DFT results

Compound & Space group & Case & Functional & Formation energy from the elements [eV/atom] \\
\hline
MnVBO$_{4}$ & Pnma & - & HSE06 & -2.4 \\
Li$_{5}$AsO & C2/m & - & r²SCAN+rVV10 & -1.3 \\
PbTiO$_{4}$ & Pca2$_{1}$ & - & r²SCAN+rVV10 & -2.2 \\
YMn4C3 & Pm & - & r2SCAN & -0.1 \\
Bi$_{2}$IrSe$_{5}$ & P$\bar{1}$ & - & r²SCAN+rVV10 & -0.4 \\
AlRuO$_{4}$ & I4$_{1}$md & - & HSE06 & -1.8 \\
TlLaO$_{3}$ & P6$_{3}$/mmc & - & HSE06 & -2.1 \\
Ti$_{2}$Ni$_{4}$P$_{3}$ & Pm & - & r²SCAN+rVV10 & -0.9 \\
W5Ge3 & I4/mcm & no spin & r2SCAN & 0.2 \\
TlPb$_{2}$BiTeSe$_{3}$ & Pmmm & - & r²SCAN+rVV10 & -0.4 \\
Hf3Sb & Pm-3n & - & r2SCAN & -0.3 \\
MnPdGe2 & P21/m & - & r2SCAN & -0.3 \\
TaB$_{6}$ & P$\bar{3}$m1 & - & r2SCAN & -0.2 \\
TiN$_{2}$O$_{6}$ & P1 & - & r²SCAN+U+rVV10 & -1.3 \\
pyrochlore Y$_{2}$Mn$_{2}$O$_{7}$ & - & - & r2SCAN & -2.9 \\
rhombohedral BiFeO$_{3}$ & - & - & r²SCAN+U+rVV10 & -1.6 \\
Mg$_{2}$FeReO$_{6}$ & R3 & - & r²SCAN+U & -2.2 \\
Sc$_{2}$NbO$_{5}$ & Pmmn & - & r2SCAN & -3.3 \\
Ac2PdSiO6 & P21/c & - & r2SCAN & -2.9 \\
TiAs & P6$_{3}$/mmc & - & PBEsol & -1.0 \\
CaTiNb$_{2}$N$_{5}$ & P2$_{1}$/m & - & r2SCAN & -1.4 \\
Fe$_{5}$AsN$_{4}$ & Pmm2 & - & r²SCAN+rVV10 & -0.1 \\
ZrSbAs & Pnnm & - & r²SCAN+rVV10 & -0.8 \\
Co$_{4}$Pd$_{6}$Pt$_{4}$Be & I4/mmm & - & PBEsol & -0.1 \\